{"formula": "Ti(C5Me5)(OMe)3 adsorbed on hydroxylated α-Al2O3(0001), with 15.3 bridging OH per nm²", "case": "coverage 0.73 per nm², intact", "xc": "r2SCAN+rVV10", "net Bader charge of the adsorbate [e]": 0.01, "adsorbate-induced shift of the vacuum level [eV]": -0.23}
{"formula": "gas-phase reaction MoOCl4 + Si(OH)(OSiH3)3 → MoO(OSi(OSiH3)3)Cl3 + HCl", "case": "second reactant: a molecular model of a lone silanol; surface modeled: silica", "xc": "ωB97X-D3(BJ)", "remark": "the new group bends back onto the metal, which a surface may not allow", "S(products) − S(reactants) at 298 K and 1 bar [J/(mol K)]": -65.3, "vibrational zero-point term in ΔrH [kJ/mol]": -6.3}
{"formula": "gas-phase dissociative ionization e⁻ + ZrCpMe3 → ZrCpMe2⁺ + CH3 + 2 e⁻", "xc": "ωB97M-V//ωB97X-D3(BJ)", "remark": "not checked against measurements", "thermodynamic threshold energy at 0 K [eV]": 9.02}
{"formula": "an isolated pair of neutral Y and La atoms", "case": "lowest electronic state found, positive if the La end is positive", "xc": "scalar-relativistic r2SCAN", "dipole moment at a separation of 0.8 Å [D]": 0.62, "dipole moment at a separation of 0.9 Å [D]": 2.76, "dipole moment at a separation of 1 Å [D]": 3.53, "dipole moment at a separation of 1.1 Å [D]": 3.41, "dipole moment at a separation of 1.2 Å [D]": 2.25, "dipole moment at a separation of 1.3 Å [D]": 0.96}
{"formula": "gaseous Mo(NtBu)H⁺", "case": "cation of: (tert-butylimido)hydridomolybdenum", "xc": "ωB97M-V//ωB97X-D3(BJ)", "GS spin multiplicity": 3}
{"formula": "the reaction cyclo[C(CHCH3)CHCHCHCH]* → cyclo[C(CHCH2)CHCHCHCH]* + H* on Al/Ir-terminated IrAl(110)", "xc": "r2SCAN+rVV10//rev-vdW-DF2", "remark": "not checked against measurements", "energy change of the surface reaction, each species adsorbed on its own [eV]": -0.53}
{"formula": "gas-phase reaction PH2(NiPr2) → PH2(NHiPr) + propene", "xc": "transition-state theory on PBE0-D3(BJ)", "remark": "not checked against measurements", "log10 of the high-pressure-limit rate constant in s⁻¹ at 200 °C": -17.2, "log10 of the high-pressure-limit rate constant in s⁻¹ at 300 °C": -11.8, "log10 of the high-pressure-limit rate constant in s⁻¹ at 400 °C": -8.0}
{"formula": "reaction CdH2(g) → CdH(g) + H(g)", "xc": "B2GP-PLYP-D3(BJ)//ωB97X-D3(BJ)", "remark": "not checked against measurements", "bond dissociation energy (BDE) at 0 K [eV]": 2.93}
{"formula": "a-InGaZnO (In:Ga:Zn = 1:3:2)", "case": "O atom (bonded to 1 Ga and 2 Zn; 3.82 Å from the defect) at an O vacancy holding two H (charge +2; as one H on metal and a hydroxyl; the missing O was bonded to 1 In, 1 Ga and 2 Zn; nearest metals Ga at 1.7 Å, Zn at 2.1 Å, Zn at 2.3 Å, In at 2.8 Å and Ga at 3.5 Å)", "xc": "DFT-r2SCAN", "remark": "not checked against measurements; a learned potential made the glass; without the cell's charged background, about 0.2 eV higher per unit of positive charge; with the core hole its sign may differ", "initial-state O 1s core-level shift (CLS) from the mean O binding energy in the defect-free film [eV]": -0.64, "initial-state O 1s core-level binding energy shift relative to the same atom in the defect-free structure [eV]": -0.05}
{"formula": "InGaZnO4", "sg": "P2/m", "case": "N on O's site next to Zn on Ga's site, Ga and Zn ordered in rows, charge +1, spin 1/2, on the O site with 2 Ga and 2 Zn at a mean 1.99 Å, about Cs symmetry, nucleus: In with 6 O at 2.11 to 2.21 Å, 2.97 Å from the atom with the most spin", "xc": "r2SCAN on HSE06 geometries", "remark": "this charge is never the stable one", "quadrupolar coupling constant CQ of ¹¹⁵In [MHz]": 132, "spin-up minus spin-down electron count in the atom's Voronoi cell [electrons]": -0.001}
{"formula": "bare Ir(111)", "case": "surface Ir atom (bonded to 9 Ir, and to C of the adsorbate; 0.1 Å above the adsorbate-free surface's top heavy atom; one of 2 alike) beside intact adsorbed CF2, coverage 0.98 per nm²", "xc": "RPBE ΔSCF on r2SCAN+rVV10 geometries", "remark": "its lab check passed, but had no case like this", "binding energy of the Ir 4f7/2 photoemission line (zero at the Fermi level, calibrated using one measured line) [eV]": 60.50, "Ir 4f7/2 core-level shift with respect to the substrate line [eV]": -0.30}
{"formula": "wurtzite AlN with Zn on 12.5% of the cation sites and Zr on 12.5% of the cation sites", "case": "stress-free, one quasi-random Al36Zn6Zr6N48 cell", "xc": "r2SCAN+rVV10", "mean in-plane Born effective charge of N (plane normal to c) [e]": -2.67, "mean Z*33 of N (3 ∥ c) [e]": -2.86}